When the reaction CH3* → CH2* + H* (decomposition of an adsorbed fragment; the group's H moves to a surface Si atom that is two bonds from its site) at two neighbouring atoms of a step's edge (Si-CH3 and bare Si) on 4H-polytype SiC, (000-1) surface with bilayer steps, remaining dangling bonds terminated by H (2.62 nm² supercell) is calculated with HSE06-D3(BJ)//r2SCAN+rVV10 (remark: r2SCAN+rVV10 missed its lab check on barriers), the activation barrier is 1.43 eV and the reverse barrier is 0.93 eV.